Calculated properties

We ran r2SCAN on YAl(BO3)2 (R-3) (temperature: 300) and found that its c-axis phonon thermal conductivity κ$_{ph}$ at T = 300 K (Boltzmann transport equation, r²SCAN meta-GGA) is 9.89 W/mK.